First-principles data

Task: estimate the harmonic transition-state theory on RPBE//rev-vdW-DF2 result for the reaction HfCpCl2* → HfCpCl* + Cl* on Si-terminated HfSi(210) (axes b < c < a).
Answer: log10 of the rate constant of the forward reaction in s⁻¹ at 200 °C 4.7, log10 of the rate constant of the forward reaction in s⁻¹ at 300 °C 6.0 and log10 of the rate constant of the forward reaction in s⁻¹ at 400 °C 7.0